GaSb (gallium antimonide), point defect Cr$_{Ga}$ by r²SCAN+rVV10 with HSE06 band edges (remark: a further charge may be stable; this method missed its lab check) -> highest stable defect charge state 0.00 e, minimum stable charge state -1 e